CsAgPo (P4/nmm), +3% biaxial strain in the (001) plane by DFT (r2SCAN) => strain energy 5.977 meV per atom, average in-plane stress (σ_xx + σ_yy)/2 (tensile > 0) 0.844 GPa
Mg4ZnO5 (I4/mmm), +2.4% biaxial strain in the (001) plane, other dimensions held by DFT (r2SCAN) => strain energy 12.19 meV per atom, average in-plane stress (σ_xx + σ_yy)/2 (tensile > 0) 8.465 GPa
AlBAsSb (Pmm2), -1% biaxial strain in the (001) plane by PET-MAD-S 1.6 (machine-learned potential) => strain energy 1.643 meV per atom, average in-plane stress (σ_xx + σ_yy)/2 (tensile > 0) -1.292 GPa
GaPSSe3 (P1), +1% biaxial strain in the (001) plane by DFT (PBEsol) => strain energy 0.263 meV per atom, average in-plane stress (σ_xx + σ_yy)/2 (tensile > 0) 0.172 GPa
Ba3SrTa2O9 (P-3m1), -1.2% biaxial strain in the (10-10) plane by TM => strain energy 2.875 meV per atom, average in-plane stress (σ_xx + σ_yy)/2 (tensile > 0) -2.269 GPa
anatase-type ZrO2, +2.4% biaxial strain in the (110) plane by rigid-ion Morse (force field) => strain energy 10.48 meV per atom, average in-plane stress (σ_xx + σ_yy)/2 (tensile > 0) 4.860 GPa
Al5N2P3 (R3m), -2.4% uniaxial strain along [11-20], other dimensions held by PET-OMAD-S (machine-learned potential) => strain energy 4.613 meV per atom, uniaxial tensile stress (negative in compression) -3.926 GPa
Ru5Ni (P-6m2), +3.6% uniaxial strain along [1-100] by PET-OMat-S (machine-learned potential) => strain energy 20.34 meV per atom, uniaxial tensile stress (negative in compression) 13.19 GPa
ZnBiI (Cmcm), -1.6% uniaxial strain along [001] by DFT (LDA) => strain energy 0.702 meV per atom, uniaxial tensile stress (negative in compression) -0.505 GPa
Sc2PbSnO6 (R3), +1% biaxial strain in the (0001) plane by DFT (r2SCAN) => strain energy 2.487 meV per atom, average in-plane stress (σ_xx + σ_yy)/2 (tensile > 0) 3.042 GPa
WMo2Cr (F-43m), -1.5% biaxial strain in the (001) plane by MACE-MPA-0 (machine-learned potential) => strain energy 12.71 meV per atom, average in-plane stress (σ_xx + σ_yy)/2 (tensile > 0) -9.324 GPa
Ba2LaNbO6 (I4/m), +1.6% uniaxial strain along [100], other dimensions held by r2SCAN+rVV10 => strain energy 2.362 meV per atom, uniaxial tensile stress (negative in compression) 2.912 GPa
ordered In0.8Al0.2P0.8Sb0.2 (Imm2), +0.75% uniaxial strain along [010] by PET-OMAD-S (machine-learned potential) => strain energy 0.333 meV per atom, uniaxial tensile stress (negative in compression) 0.535 GPa
GaAs (P4_2/mnm), +3.6% biaxial strain in the (001) plane, other dimensions held by DFT (r2SCAN) => strain energy 27.50 meV per atom, average in-plane stress (σ_xx + σ_yy)/2 (tensile > 0) 4.734 GPa
AlB2N3 (Cm), +1% biaxial strain in the (001) plane by rev-vdW-DF2 => strain energy 2.691 meV per atom, average in-plane stress (σ_xx + σ_yy)/2 (tensile > 0) 5.014 GPa
CuIn2AsSe2 (I-4m2), -3% biaxial strain in the (001) plane by BEEF-vdW => strain energy 9.794 meV per atom, average in-plane stress (σ_xx + σ_yy)/2 (tensile > 0) -1.932 GPa
Cs2KCo3Se6 (C2/m), +1.2% biaxial strain in the (100) plane by MACE-MPA-0 (machine-learned potential) => strain energy 1.274 meV per atom, average in-plane stress (σ_xx + σ_yy)/2 (tensile > 0) 0.718 GPa
Ba3In2O6 (I4/mmm), -1% biaxial strain in the (110) plane by MACE-MPA-0 (machine-learned potential) => strain energy 1.989 meV per atom, average in-plane stress (σ_xx + σ_yy)/2 (tensile > 0) -1.795 GPa
BeGeN2 (I-42d), +0.8% biaxial strain in the (100) plane by TM (remark: doubtful: the cell isn't fully relaxed) => strain energy 1.158 meV per atom, average in-plane stress (σ_xx + σ_yy)/2 (tensile > 0) 2.740 GPa
Hf2Sn3S10 (P-3m1), +3.6% shear strain between [11-20] and [0001] by MACE-MPA-0+D3(BJ) (machine-learned potential) => strain energy 1.050 meV per atom, stress in shear 0.426 GPa
Ti4Pt4In2BiSb (I-4), +4.5% uniaxial strain along [110], other dimensions held by r2SCAN+D3(BJ)-ATM => strain energy 26.18 meV per atom, uniaxial tensile stress (negative in compression) 8.963 GPa
KAuC2 (P4_2/mmc), -1.2% biaxial strain in the (001) plane by PET-OMat-S (machine-learned potential) => strain energy 4.646 meV per atom, average in-plane stress (σ_xx + σ_yy)/2 (tensile > 0) -2.385 GPa
ZrSi2CGe2 (Imm2), +3% biaxial strain in the (100) plane by HISS (remark: doubtful) => strain energy 22.79 meV per atom
Cd6SeS3Te2 (C2), +2.4% shear strain between [100] and [010] by Stillinger-Weber (force field) => strain energy 1.746 meV per atom, stress in shear 0.833 GPa
GeSi3 (Pmmn), +3% biaxial strain in the (001) plane, other dimensions held by Tersoff (force field) => strain energy 22.60 meV per atom, average in-plane stress (σ_xx + σ_yy)/2 (tensile > 0) 5.503 GPa
BaAu2P4 (Fddd), +2% biaxial strain in the (010) plane by DFT (r2SCAN) => strain energy 3.021 meV per atom, average in-plane stress (σ_xx + σ_yy)/2 (tensile > 0) 1.028 GPa
Ag3AsO4 (P-43n), +3% biaxial strain in the (001) plane by PET-OMAD-S (machine-learned potential) => strain energy 5.530 meV per atom, average in-plane stress (σ_xx + σ_yy)/2 (tensile > 0) 1.988 GPa
cinnabar HgTe, +1% biaxial strain in the (11-20) plane by optB88-vdW => strain energy 0.921 meV per atom, average in-plane stress (σ_xx + σ_yy)/2 (tensile > 0) 0.456 GPa
TlSe-type In0.5Ga0.5Te, -2% biaxial strain in the (110) plane by HISS => strain energy 4.736 meV per atom, average in-plane stress (σ_xx + σ_yy)/2 (tensile > 0) -1.285 GPa
PbGe3Si (Imm2), -1.5% uniaxial strain along [010] by PET-MAD-S 1.6 (machine-learned potential) => strain energy 1.470 meV per atom, uniaxial tensile stress (negative in compression) -1.220 GPa
SrO2 (Cmcm), +2% biaxial strain in the (001) plane by OFR2 => strain energy 5.040 meV per atom, average in-plane stress (σ_xx + σ_yy)/2 (tensile > 0) 2.397 GPa
Al2O3 (R3m), -1.5% biaxial strain in the (0001) plane by vdW-DF3-opt2 => strain energy 7.601 meV per atom, average in-plane stress (σ_xx + σ_yy)/2 (tensile > 0) -8.981 GPa